Calculated properties

aqueous conversion of [B(H3SiO4)2(OH)] (trigonal planar, singlet, ligand bound by 2 O, protonated at O ×6) to [B(H3SiO4)2(OH)(H2O)] (tetrahedral, singlet, ligand bound by 2 O, protonated at O ×6), balanced by liquid water; ligand, in any protonation state: silicate; ωB97M-V/SMD//B3LYP-D4 with no outer waters (remark: not checked against measurements); Gibbs energy change under standard-state conditions at 25 °C: 24.7 kJ/mol